formula  symmetry  system  theory  remark  surface energy [J m⁻²]
ordered Ga$_{0.6}$Al$_{0.4}$P(11-20) surface  R3m  3.9 Å film  PBEsol  -  0.74
Ru(0001) surface  -  6.4 Å film  PBE  -  2.55
ZnCd$_3$S$_2$Se$_2$(010) surface  Cm  10.4 Å film  LDA  doubtful: it includes the strain energy of another functional's geometry  0.45
Ni$_2$LaP$_2$(100) surface  I4/mmm  5.9 Å film  r2SCAN  -  1.40